Computed values

Compound & Space group & Case & Functional & Thermopower S with 1e+18 carriers/cm³ at 900 K [uV/K] & Thermopower S with 1e+19 carriers/cm³ at 900 K [uV/K] & Thermopower S with 1e+20 carriers/cm³ at 900 K [uV/K] \\
\hline
NaCaSiO3(OH) & P21 & electrons & r2SCAN + spin-orbit coupling & -541 & -344 & -161 \\